DFT results

Crystal & Space group & System & Method & Result \\
\hline
Hg$_6$SSe$_2$Te$_3$ & No. 156 & - & PET-OMAD-S (machine-learned potential) & lowest optical phonon at the zone centre (negative if imaginary) 12.67 cm⁻¹ \\
SrHOI & P63mc & at 1.5 GPa & PBEsol & static dielectric constant 7.2 \\
YRuCu & No. 74 & under biaxial strain of +2% in the (001) plane, other dimensions fixed & PET-OMat-S (machine-learned potential) & lowest optical phonon at the zone centre (negative if imaginary) 96.66 cm⁻¹ \\
PNO & I212121 & +2% biaxial strain in the (010) plane, other dimensions held & PET-MAD-S 1.6 (machine-learned potential) & energy relative to the unstrained cell 6.198 meV/atom; mean in-plane stress, positive in tension 3.789 GPa \\
Zn$_6$S$_3$Te$_2$Se & No. 5 & - & r²SCAN & volume 22.9 Å³/atom \\
SrCdZnSi$_2$ & No. 119 & - & SevenNet-l3i5 (machine-learned potential) & shear modulus (Hill average) 14.35 GPa; Young's modulus (Hill average) 39.43 GPa; elastic constant C11 66.80 GPa; elastic constant C12 33.94 GPa; elastic constant C13 46.80 GPa; elastic constant C33 97.40 GPa \\
La$_2$Ag$_3$In & No. 8 & - & r2SCAN+D3(BJ) & volume 24.7 Å³/atom \\
Ga$_4$B$_2$As$_3$Sb$_3$ & No. 156 & +1% equibiaxial strain in (0001) & r²SCAN & energy relative to the unstrained cell 1.954 meV/atom; mean in-plane stress, positive in tension 1.369 GPa \\